DFT results

bare Cu(111), surface Cu atom (bonded to 9 Cu, and to Sb of the adsorbate; level with the adsorbate-free surface's top heavy atom; one of 3 alike) beside reacted SbCl3 (split into Sb (on Cu) and 3 × Cl (on Cu)), coverage 1.14 per nm² by r2SCAN+rVV10 (remark: other products may be lower) => shortest bond length Cu-Cu 2.44 Å, longest bond length Cu-Cu 2.62 Å, bond length Cu-Sb (to the adsorbate) 2.51 Å